Simulation summary

Calculations on a freestanding AlN thin film with (10-10) orientation and 6 cation layers derived from the wurtzite structure (P63mc) (3×2 cell, bare, doped with 1 Sc for Al per 92 Å² cell, dopants in the outermost cation layer) with PBEsol on r2SCAN+rVV10 geometries (remark: the same calculation in r2SCAN+rVV10 missed its lab check) yield a segregation energy from the film's middle (negative if favorable) of -1.070 eV per Sc. Calculations on a free-standing (101) film of 6 cation layers cut from anatase (I41/amd) TiO2 (2×1 cell, bare, doped with 2 Sc for Ti and 1 O vacancy per 39 Å² cell, dopants in the second cation layer) with r2SCAN on r2SCAN+rVV10 geometries (remark: the same calculation in r2SCAN+rVV10 missed its lab check) yield a segregation energy from the film's middle (negative if favorable) of 0.091 eV per Sc.